Calculated properties

[HSE06] orthorhombic CdHg2SeTe2(100) slab (Imm2, #44), t_film = 4.5 Å: computed energy band gap = 1.83 eV
[rSCAN] monoclinic Cu2I4BrCl (Pm, #6): computed energy band gap = 0.64 eV
[HSE06] rhombohedral chromium gallium carbide (R3m, #160): computed energy band gap = 0.00 eV; vs experiment: Cr2GaC (Cr2AlC type, P63/mmc): band gap = 0 eV (a metal, no gap)
[HSE06] PtAg2, slab model of the (10-11) surface, ~11 Å thick ({511} of the parent cubic lattice), outermost Ag replaced by Pd: computed energy band gap = 0.00 eV
[HSE06] YPd2Au8, slab model of the (100) surface, film thickness ~7 Å, plane indexed on the ordered lattice, Li replacing the outermost Au atoms: computed energy band gap = 0.00 eV
[PBEsol] cubic VMn2Ga(110) slab (Fm-3m, #225), t_film = 4.1 Å (remark: doubtful): computed energy band gap = 0.00 eV
[PBEsol] rhombohedral V4Mo (R-3m, #166): computed energy band gap = 0.00 eV
[HISS] monoclinic Rb3LuF6(010) slab (C2/m, #12), t_film = 13.1 Å: computed energy band gap = 8.17 eV
[HSE06] tetragonal Sc4AgZn(110) slab (P4/mmm, #123), t_film = 9.2 Å: computed energy band gap = 0.00 eV
[r2SCAN+rVV10] rhombohedral SrIn2SnO6 (R-3, #148): computed energy band gap = 2.90 eV
[HSE06] tetragonal Si4CGe3(100) slab (I-42m, #121), t_film = 5.2 Å: computed energy band gap = 0.00 eV
[r2SCANh] monoclinic Cd2MnNbO6 (C2, #5) (remark: not the ground state): computed energy band gap = 2.13 eV